First-principles data

According to PBEsol, the band of the Si-O stretch of OH bonded to Si (mixed with the bend of OH bonded to Si; motion of the slab's own bonds; 5 modes per cell) at the reacting site before the step O-H* + Si(nPr)Cl3 → O-Si(nPr)Cl2* + HCl on low-cristobalite SiO2(101) (single-silanol coverage: 4.9 nm⁻²) (supercell cross-section 1.6 nm²) (remark: such values missed their lab check in r2SCAN+rVV10) has an intensity-weighted band centre (harmonic) of 905 cm⁻¹. According to r2SCAN+rVV10, HfO2:Li (Pca2₁, 6.25% cation-site substitution, 4.69% of O sites vacant for charge balance) (relaxed lattice parameters and positions (zero stress), one Hf30Li2O61 SQS, no configurational averaging) has a volume per cation of 33.11 Å3 and a mean polar displacement of the anions from their fluorite sites of 0.212 Å. At the rev-vdW-DF2//r2SCAN+rVV10 level, the etch step *InF + F2(g) → *InF-F + F (on 1 As), where F is shared with In (F2 splitting its F-F bond; once the site has reacted with 1 F2) on bare InAs(110) (1.57 nm² cell) (remark: not checked against measurements; a barrierless path may exist; a higher saddle may lie on the way; a lower path may exist; the saddle covers only a later part of the step) shows an activation energy referenced to the starting configuration of the path of 0.20 eV and an E_TS relative to the separated reactants of -5.29 eV. At the r2SCAN level, Y on Bi's site in Aurivillius-phase SrBi2Ta2O9 (space group Cmc21) shows a nearest-neighbour Y–O distance, charge state +4 of 2.22 Å, an Y off-site displacement, q = +4 of 0.98 Å, a nearest-neighbour Y–O distance, charge state 0 of 2.21 Å and an Y off-site displacement, q = 0 of 0.08 Å.